Computed values

DFT-r2SCAN gives a Ga atom (bonded to 4 O at 1.81 to 1.89 Å) in gallium zinc oxide (amorphous, 1 Ga per 2 Zn) (defect-free, quenched sample 3) (remark: such values missed their lab check; a learned potential made the glass) a ⁷¹Ga NMR quadrupolar coupling parameter C_Q of -18.5 MHz and an asymmetry parameter of the nuclear quadrupole interaction of 0.51.

HSE06 ΔSCF on r2SCAN+rVV10 geometries gives a surface Sn atom (bonded to 5 O, and to O of the adsorbate; 1.9 Å below the adsorbate-free surface's top heavy atom) beside the adsorbed product of the step OH* + H2O2 → OOH* + H2O on hydroxylated SnO$_{2}$(110) surface of rutile carrying 4.7 terminal plus 4.7 bridging OH per nm² (coverage 0.78 per nm²) (remark: its lab check passed, but had no case like this; the product may have lower forms) a Sn 3d5/2 relative binding energy (substrate line set to zero) of 0.01 eV.

HSE06-D3(BJ)//r2SCAN+rVV10 with a CCSD(T) cluster correction gives the reaction O-H* + O-Ga(OH)2* → (O)2Ga(OH)* + H2O (condensation; following O-H* + GaMe3 → O-GaMe2* + CH4 and then O-GaMe2* + H2O → O-GaMe(OH)* + CH4 and then O-GaMe(OH)* + H2O → O-Ga(OH)2* + CH4; the grafted Ga is bonded to one O and one OH of the surface) on amorphous SiO2 with 4.1 OH per nm² (1.45 nm² cell) (remark: not checked against measurements; one patch of a glass that a learned potential made) an activation energy of 0.51 eV, a ΔE‡_rev (adsorbed products → TS) of 0.87 eV and an overall kinetic barrier (largest E$_{later}$ − E$_{earlier}$ over all pairs of states, counting desorption) of 1.05 eV.

r2SCAN+rVV10 predicts that a single Co adatom at a B step (with a triangular microfacet) of Ti(0001) (remark: this method missed its lab check on barriers) has an energy barrier for hops parallel to the step, at its lower edge of 0.192 eV, a downhill hopping barrier across the step, from the upper edge of 1.219 eV and a push-out barrier for step descent, from the upper edge of 0.198 eV.

BEEF-vdW on rev-vdW-DF2 geometries gives an ordered monolayer of the alkyne C6H10 (R-C≡CH → RCC* + ½ H2, R = butyl) on pristine NiAl(110) (3.46 molecules per nm², 2 per cell) (remark: not checked against measurements) a grafting energy per molecule from the vapour onto the ungrafted surface (favourable when negative) of -0.93 eV and a work function of the bare surface of 4.91 eV.

DFT (LDA) predicts that Sr-doped m-Hf$_{0.5}$Zr$_{0.5}$O$_{2}$ (P21/c), 6.25 cat% Sr, with 3.12% compensating O vacancies (clamped to the polar phase's (001) plane at -2% biaxial strain, in its own lowest orientation, one quasi-random Hf15Zr15Sr2O62 cell) (remark: not checked against measurements) has an energy relative to the polar o-phase (Pca2_1) film of -6.9 meV per formula unit.

DFT-r2SCAN gives Pt dopant on the Si lattice site at the Shockley partial with 90° between its line and Burgers vector in Si (space group Fd$\bar{3}$m, cubic) (Burgers vector 1/6⟨112⟩, line along ⟨110⟩, glide plane (111), core structure: glide set, with the single-period reconstruction, one defect per 15.4 Å of line) (remark: this method missed its lab check) an E$_{b}$ to the dislocation (q = 0, E$_{b}$ > 0 attractive) of 1.54 eV and an E$_{b}$ to the dislocation (q = -1, E$_{b}$ > 0 attractive) of 1.56 eV.

RPBE gives the point defect B$_{\mathrm{i}}$ in NbSi$_{2}$ (space group P6$_{2}$22, hexagonal) (remark: not checked against measurements) a relative formation energy of B (most stable site = 0) under extreme Si-rich conditions, at which a native defect forms at no energy cost of 0.37 eV.

r2SCAN-D4/SMD//B3LYP-D4 predicts that aqueous-phase oxidation of the Si-Si bond of SiH$_{3}$-SiH$_{3}$ (Si cluster model) by H$_{2}$O$_{2}$ (2 further explicit waters, etchant at 1 mol/L, an alternative to the lowest path found, multistep oxidation) (remark: this method missed its lab check; a structure keeps a stray imaginary mode) has a ΔG‡(25 °C, largest rise from reactants or any earlier minimum) of 117.2 kJ/mol.

DFT-PBEsol predicts that the band of the bend of OH bonded to two Al and Zn (the 2nd highest in wavenumber of 3 such; one mode per cell) at the reacting site after the step O-SiMe3* + ZnEt2 → O-ZnEt* + SiMe3Et (earlier: SiMe3(NMe2) binds at O-H and loses NMe2 as HNMe2) on hydroxylated α-Al2O3(0001), with 15.3 bridging OH per nm² (1.4 nm² cell) (remark: not checked against measurements; another conformer than in r2SCAN+rVV10; the product may have lower forms; rough, from few k-points) has an I$_{IR}$ per cell (in-plane, x + y) of 43 km/mol.

HISS gives the point defect O$_{\mathrm{i}}$ in wurtzite AlN (space group P6$_{3}$mc, hexagonal) (net spin 1 μB at charge -1 and 0 μB at charge -2, in a metastable form at charge -2) (remark: one charge is never the lowest (negative U); such values missed their lab check) a reorganization energy in charge state -1, from the optimized geometry of charge state -2 of 1.72 eV and a reorganization energy in charge state -2, from the optimized geometry of charge state -1 of 1.95 eV.

HSE06 on r2SCAN geometries predicts that Ni on Si's site at the Si core of the 90° Shockley partial in SiC (space group F-43m) (Burgers vector 1/6⟨112⟩, line along ⟨110⟩, glide plane (111), core structure: glide set, with the double-period reconstruction, one defect per 12.3 Å of line) (remark: the same calculation in r2SCAN missed its lab check in Si) has a defect–dislocation interaction energy, attraction counted as positive, Fermi energy 0.64 eV above the valence band edge of 3.24 eV and a defect–dislocation interaction energy, attraction counted as positive, Fermi energy 2.23 eV above the valence band edge of 1.91 eV.